ThMn2Si2 (I4/mmm) was studied in r²SCAN, where its maximum local moment m_max equals 3.36 Bohr magnetons, its saturation magnetization equals 0.00 T, its abs(P(EF)) equals 0.00 % and its FM stabilisation energy against the most favourable competing order equals -107 meV per magnetic atom. In the lab, ThMn2Si2 (I4/mmm) shows an ordered moment of 1.75 μB (tetragonal, for Mn).
Ag1 Ga1 S4 Zn2 (Pmn2₁) was studied in r²SCAN, where its modulus of rigidity equals 28 GPa and its tensile modulus equals 75 GPa.
The (103) surface of Mo1 Ta5 (P4/mmm) was studied in r²SCAN, where its E_surf equals 2.7 J/m2.
In1 Mg2 N1 (P6₃/mmc) was studied in r²SCAN, where its square root of the Fermi-surface average of v_F² equals 7.75 10⁵ m/s, its ħω_p,a equals 5.80 eV, its ωp (E ∥ b) equals 5.80 eV and its ωp,c equals 2.03 eV.
Within r²SCAN, C2 Rh1 Sr2 (P3̄m1) is found to have a degree of cancellation of the positive thermal expansivity contribution by negative-γ phonon modes at T = 300 K (r2SCAN meta-GGA) of 1 % and a fully quasi-harmonic mean linear thermal expansivity at T = 300 K computed with r2SCAN of 11.4 ppm/°C.
Cu1 Pd1 S2 (C2/m) was studied in r²SCAN, where its volume per atom equals 18 Å³ per atom.
Se2 Tl1 Y1 (R3̄m) was studied in r²SCAN+rVV10, where its density equals 6.56 g cm⁻³, its ΔE vs. competing phases equals -57 meV atom⁻¹ and its cohesive energy (E_coh) equals 4.63 eV/atom. Measurements on Se2 Tl1 Y1 (monoclinic) find a density of 6.34 g/cm³ (X-ray).
As2 O1 Sr4 (I4/mmm) was studied in r²SCAN+rVV10, averaged at 300 K, where its average effective mass of holes equals 1.00 m0.